r²SCAN gives orthorhombic titanium bismuth oxide Ti2BiO [Cmmm] a shear modulus of 19 GPa and a Young's modulus of 52 GPa.
r²SCAN gives orthorhombic Hf-Pt-Zn compound HfPt2Zn [Pmmn] a shear modulus of 64 GPa and a Young's modulus of 172 GPa.
r2SCAN+rVV10 gives La3Ga2Se7 [P3] a shear modulus of 23 GPa and a Young's modulus of 61 GPa.
r²SCAN predicts that monoclinic sodium rhenium oxide NaReO3 [P21/m] has a shear modulus of 73 GPa and a Young's modulus of 180 GPa.
r²SCAN predicts that Mn2Co5Si12 [P4/mmm] has a shear modulus of 80 GPa and a Young's modulus of 209 GPa.
r²SCAN gives monoclinic thorium titanium oxide Th2TiO6 [C2/c] a shear modulus of 41 GPa and a Young's modulus of 114 GPa.
r2SCAN+rVV10 gives rhombohedral cesium radium oxide Cs2RaO2 [R-3m] a shear modulus of 9 GPa and a Young's modulus of 23 GPa.
r2SCAN+rVV10 gives Pb15TiO17 [Pmm2] a shear modulus of 22 GPa and a Young's modulus of 55 GPa.
r²SCAN predicts that Sc5Si4N5 [P4/mmm] has a shear modulus of 105 GPa and a Young's modulus of 259 GPa.
r²SCAN gives Fe5Al8 [I4/m] a shear modulus of 63 GPa and a Young's modulus of 161 GPa.
PBEsol gives tetragonal Au-Pb-Sn compound Au6PbSn [P4/nmm] a shear modulus of 5 GPa and a Young's modulus of 16 GPa.
r2SCAN+rVV10 predicts that NdY3S6 [P21/m] has a shear modulus of 47 GPa and a Young's modulus of 119 GPa.
r2SCAN+rVV10 gives tetragonal Na2HfGeO5 [P4/nmm] a shear modulus of 46 GPa and a Young's modulus of 119 GPa.
r²SCAN gives tetragonal Ba2Ac3As2S3 [I4/mmm] a shear modulus of 34 GPa and a Young's modulus of 85 GPa.
r²SCAN gives hexagonal Zr-Fe-Al compound Zr2Fe3Al [P63/mmc] a shear modulus of 81 GPa and a Young's modulus of 201 GPa.
r²SCAN predicts that AgNi2O4 [P2/m] has a shear modulus of 38 GPa and a Young's modulus of 99 GPa.
r²SCAN predicts that Sc2VO4(PO4) [I-4m2] has a shear modulus of 69 GPa and a Young's modulus of 182 GPa.
r2SCAN+rVV10 gives trigonal barium zinc hydride Ba2ZnH6 [P-3m1] a shear modulus of 35 GPa and a Young's modulus of 84 GPa.
r²SCAN gives TbYF6 [P321] a shear modulus of 60 GPa and a Young's modulus of 157 GPa.
r²SCAN gives tetragonal Rh-Ir compound Rh2Ir3 [I4/mmm] a shear modulus of 206 GPa and a Young's modulus of 514 GPa.
r²SCAN predicts that rhombohedral rubidium scandium hafnium nitride RbScHf3N5 [R3m] has a shear modulus of 108 GPa and a Young's modulus of 267 GPa.
r²SCAN predicts that orthorhombic Au-Al compound AuAl [Pnma] has a shear modulus of 25 GPa and a Young's modulus of 71 GPa.
r²SCAN predicts that Mo13Sb2 [I4/mmm] has a shear modulus of 65 GPa and a Young's modulus of 167 GPa.
r²SCAN predicts that tetragonal strontium calcium oxide SrCa2O3 [I4/mmm] has a shear modulus of 71 GPa and a Young's modulus of 175 GPa.
PBEsol gives tetragonal Mg-Pt-In compound MgPt4In [I4/mmm] a shear modulus of 63 GPa and a Young's modulus of 171 GPa.
r²SCAN gives triclinic Rb2TeCl2F4 [P-1] a shear modulus of 5 GPa and a Young's modulus of 14 GPa.
r²SCAN predicts that orthorhombic TiGe2O6 [Pbcn] has a shear modulus of 127 GPa and a Young's modulus of 322 GPa.
r2SCAN+U gives monoclinic magnesium nickel oxide Mg2Ni3O8 [C2/m] a shear modulus of 63 GPa and a Young's modulus of 168 GPa.
r2SCAN+rVV10 gives orthorhombic scandium indium oxide Sc2InO [Cmcm] a shear modulus of 48 GPa and a Young's modulus of 126 GPa.
PBEsol gives A15 Mo3Al [Pm-3n] a shear modulus of 131 GPa and a Young's modulus of 334 GPa.
r²SCAN gives orthorhombic W-Fe-Pt compound WFePt2 [Pmmn] a shear modulus of 130 GPa and a Young's modulus of 336 GPa.
r²SCAN predicts that Y3ZrN4 [Pm-3m] has a shear modulus of 143 GPa and a Young's modulus of 345 GPa.